## polar o-ZrO<sub>2</sub> with 3.12% of the cations replaced by Mg and 1.56% of the O sites left vacant as compensation, (111) film at -3% biaxial strain, one quasi-random Zr31MgO63 cell
r²SCAN+rVV10 results
remark: not checked against measurements
mean static permittivity (at fixed strain): 24.3
static permittivity normal to the film (at fixed strain): 26.2
mean optical permittivity: 4.99
static permittivity along the long axis a (at fixed strain): 19.8
static permittivity along b (at fixed strain): 23.9
static permittivity along the polar axis c (at fixed strain): 29.3

## aqueous Si-Si cleavage reaction between HF and the Si(SiH<sub>3</sub>)F<sub>2</sub>-SiH<sub>3</sub> cluster model of silicon, no further explicit waters, etchant at 1 mol/L, direct path with no adduct
ωB97M-V/SMD//B3LYP-D4 results
remark: this method missed its lab check
electronic energy of the reactant complex relative to the separated reactants: -9.8 kJ/mol
electronic energy of the transition state relative to the separated reactants (Si-F forms, Si-Si breaks and H transfer): 135.2 kJ/mol
electronic energy of the product complex relative to the separated reactants: -161.7 kJ/mol

## bare Ir(111), reaction NMe2* → NMe* + CH3* (ligand's decomposition on a metal; following HNMe2 → NMe2* + H), 1.02 nm² cell
r²SCAN+rVV10 results
zero-point correction to the activation barrier: -0.12 eV
zero-point correction to the reaction energy: -0.07 eV

## bare Ru(0001), reaction HfCl4 → HfCl3* + Cl* at a full inhibitor layer of butanethiol (bound by BuSH → C4H9S* + ½ H2; 5.7 per nm²), less one molecule per cell,, 1.57 nm² cell, gas at 10 Pa
transition-state theory on r²SCAN+rVV10 results
remark: not checked against measurements; from a constrained structure, not a true saddle; the product can fall back, so it assumes a further step that takes 1 s; the top may be a constrained point on the way into the layer; with estimated vibrations
log10 of the net rate per site in s⁻¹, ignoring competing reactions (150 °C): -4.2
log10 of the net rate per site in s⁻¹, ignoring competing reactions (250 °C): -3.8
log10 of the net rate per site in s⁻¹, ignoring competing reactions (350 °C): -4.9

## gas-phase dissociation BMeF → BMe + F
PBE0-D3(BJ)//ωB97X-D3(BJ) results
remark: not checked against measurements
bond dissociation energy at 0 K: 6.15 eV

## hydroxyl-covered anatase TiO<sub>2</sub>(001) with a terminal OH density of 4.7 × 10¹⁴ cm⁻², surface Ti atom (bonded to 5 O, and to O of the adsorbate; 1.5 Å below the adsorbate-free surface's top heavy atom) beside the adsorbed product of the step O-H* + MoO2Cl2 → O-MoO2Cl* + HCl, coverage 0.78 per nm²
r²SCAN ΔSCF on r²SCAN+rVV10 geometries results
remark: its lab check passed, but had no case like this; the real surface's full reconstruction is left out; the product may have lower forms; less sure for a transition metal in a compound
core-level Ti 2p3/2 binding-energy shift (relative to the substrate's own line): -0.14 eV
initial-state part of the Ti 2p3/2 shift (relative to the substrate's own line): -0.25 eV
final-state (screening) part of the Ti 2p3/2 shift (relative to the substrate's own line): 0.11 eV

## reaction 1/2 [CoCl2]2(g) + 6 SiH3Cl(g) → CoSi2(s) + 4 SiCl2(g) + 9 H2(g)
rev-vdW-DF2 results
remark: this method missed its lab check, putting depositions too far uphill
electronic reaction energy: 1.23 eV
reaction free energy with each gas at 1 bar (200 °C): -2.75 eV
reaction free energy with each gas at 1 bar (300 °C): -3.48 eV
reaction free energy with each gas at 1 bar (400 °C): -4.22 eV

## H-covered Ge(110) surface, apart from the reacting sites, reaction SiCl4(g) → SiCl3* + Cl* (dissociative adsorption) at two bonded surface atoms (bare Ge and bare Ge), 1.36 nm² cell
r²SCAN+rVV10 results
Si-Ge distance at the transition state (a bond that the reaction forms): 2.96 Å
Cl-Ge distance at the transition state (a bond that the reaction forms): 2.60 Å
Si-Cl distance at the transition state (a bond that the reaction breaks): 2.19 Å
lower bound on the transition state's imaginary frequency: 104 cm-1

## a-SiO<sub>2</sub> (4.1 OH/nm²), band of the torsion of OH bonded to Si (2 modes per cell) at the reacting site before the step O-H* + O-MoCl4* → (O)2MoCl3* + HCl (earlier: MoCl5 binds at O-H and loses Cl as HCl), 1.5 nm² cell
GGA-PBEsol results
remark: not checked against measurements; one small patch, and a learned potential made the glass
infrared intensity (per cell, field normal to the surface): 20 km/mol

## gaseous AuCl(N2), name: chloro(dinitrogen)gold
ωB97X-D3(BJ) results
Au-Cl distance: 2.223 Å
Au-N distance (center to ligand): 2.002 Å
Cl-Au-N angle: 180 degrees

## amorphous ternary oxide containing indium and gallium in a mole ratio of 1 to 2, O atom (bonded to 1 In and 2 Ga; 1.80 Å from the defect) at interstitial H (charge +1; as a hydroxyl; nearest metals Ga at 2.3 Å, In at 2.5 Å, In at 2.5 Å, Ga at 2.7 Å and Ga at 2.9 Å)
r²SCAN results
remark: not checked against measurements; a learned potential made the glass; without the cell's charged background, about 0.2 eV higher per unit of positive charge; with the core hole its sign may differ
initial-state O 1s binding-energy shift (relative to its element's mean in the defect-free film): -0.17 eV
initial-state O 1s binding-energy shift (relative to the same atom without the defect): 0.22 eV

## (Li, In)-codoped w-ZnO with Li on 16.7% and In on 16.7% of cation sites, stress-free, one quasi-random Zn32Li8In8O48 cell
r²SCAN+rVV10 results
remark: not checked against measurements
longitudinal sound speed along c at open circuit: 5.50 km/s

## Rh_6 cluster on the clean α-MoO<sub>3</sub>(010) surface, lowest form found, unreacted with the surface
rev-vdW-DF2 results
remark: the same calculation in r2SCAN+rVV10 missed its lab check; an atom lies within the surface
energy to detach one atom as an isolated adatom: 0.48 eV

## amorphous In-Ga-Zn oxide (In:Ga:Zn = 2:2:1), O atom (bonded to 2 In and 1 Ga at 1.94 to 2.20 Å), defect-free, quenched sample 8
r²SCAN results
remark: such values missed their lab check; a learned potential made the glass
quadrupole coupling C_Q of ¹⁷O: 4.53 MHz
field-gradient asymmetry η: 0.87

## interstitial-type H defect near the boundary of non-crystalline HfO<sub>2</sub> on non-crystalline SiO<sub>2</sub>, 2.3 Å into the amorphous SiO2 from interface 2, bonded to 1 O at charge +1, bonded to 1 Si at charge -1, Fermi level at the VBM of amorphous HfO2, against H2 molecules
HISS results
remark: one site in one model; its depth differs with its charge; not checked against measurements
formation energy (charge +1): -4.12 eV

## the aqueous cleavage of the Si-F bond of Si(SiH3)3-F (a cluster model of silicon after a halogen's etch) by OH⁻, 2 further explicit waters, etchant at 1 mol/L, associative path
LC-ωPBE-D3(BJ)/SMD//B3LYP-D4 results
remark: this method missed its lab check; no saddle was found, so a constrained structure stands in for it; in ωB97M-V/SMD it lies below a neighboring minimum, so is no barrier from that side
Gibbs energy of the first transition state relative to the separated reactants (Si-O forms and H transfer, 25 °C): 35.9 kJ/mol

## low-density amorphous InGaZnO<sub>4</sub> (4.75 g/cm³), In atom (with a share of the trapped electrons; neighbours O at 2.04, 2.10 and 2.10 Å; nearest metal Zn at 2.79 Å; 1.73 Å from the defect) at an O vacancy (charge 0; the missing O was bonded to 2 In and 1 Ga; nearest metals In at 1.7 Å, Ga at 1.7 Å, In at 1.8 Å, Zn at 3.4 Å and In at 3.8 Å)
LAK ΔSCF on r²SCAN geometries results
remark: not checked against measurements; a learned potential made the glass
core-level In 3d binding-energy shift (relative to its element's mean in the defect-free film): -0.18 eV

## hydrogenated a-C containing 36 atom % H (C<sub>96</sub>H<sub>54</sub> supercell), reaction C=C + HF → C(F)-CH of one molecule with one C=C bond, at one 1.35 Å bond picked as typical, with the attacked C bonded to 3 C, and the double bond's other C to 1 H and 2 C at angles of 120° and 124° to the bond, with the molecule beside it, before it reacts
r²SCAN+rVV10 results
remark: the glass is a bond-switching model
distance from the attacked C to the double bond's other C: 1.35 Å
distance from the attacked C to the molecule's F: 5.33 Å
distance from the molecule's F to the transferred H: 0.95 Å
distance from the double bond's other C to the transferred H: 5.57 Å

## BEt3 adsorbed on hydroxylated α-Al2O3(0001), with 15.3 bridging OH per nm², coverage 0.73 per nm², intact
rev-vdW-DF2//r²SCAN+rVV10 results
remark: not checked against measurements
adsorption energy (negative if bound): -0.65 eV

## cubic rhodium aluminide (RhAl) in #221, self-supporting film (orientation (110), thickness 0.63 nm), 3 atomic layers, with 8 F atoms/nm² adsorbed in an ordered layer on the top face
PBEsol on rescaled r²SCAN geometries results
density of states at the Fermi level (per atom of the conductor): 0.351 states/(eV atom)

## Ti(NH<sub>2</sub>)* → Ti* + NH<sub>2</sub>* step on nitrogen/titanium-terminated TiN(100)
optB88-vdW//rev-vdW-DF2 results
remark: the same calculation in rev-vdW-DF2 missed its lab check
activation barrier from the adsorbed reactant: 1.53 eV

## amorphous In-Zn oxide (In:Zn = 1:5), O atom (neighbours Zn at 1.96 Å (which has 4 O), Zn at 2.04 Å (4 O), Zn at 2.06 Å (4 O), In at 2.11 Å (4 O); 3.11 Å from the defect) at an O vacancy (charge +1; the missing O was bonded to 2 In and 2 Zn; nearest metals Zn at 2.0 Å, In at 2.3 Å, Zn at 2.5 Å, In at 2.9 Å and Zn at 3.3 Å)
r²SCAN results
remark: not checked against measurements; a learned potential made the glass; it may ionize in a larger cell; this form is never the stable one in HSE06
isotropic ¹⁷O hyperfine coupling: -60.9 MHz
principal ¹⁷O hyperfine value (smallest in size): -52.3 MHz
principal ¹⁷O hyperfine value (middle in size): -52.4 MHz
principal ¹⁷O hyperfine value (largest in size): -78.0 MHz

## bare Cu(111) slab, inhibitor layer of bis(dimethylamino)dimethylsilane (bound by SiMe2(NMe2)2 → SiC6H17N2* + ½ H2), 1.48 nm² cell
optB88-vdW//r²SCAN+rVV10 results
remark: r2SCAN+rVV10 missed its lab check on layers' densities and losses; this layer may not form
reaction energy per added molecule (from 0 to 0.7 per nm²): -0.05 eV
reaction energy per added molecule (from 0.7 to 1.3 per nm²): -0.10 eV

## gas-phase negative ion formation via e⁻ + CrOF<sub>3</sub> → CrF<sub>3</sub> + O⁻
r²SCAN-D4//ωB97X-D3(BJ) results
remark: not checked against measurements
thermochemical threshold energy at 0 K: 3.15 eV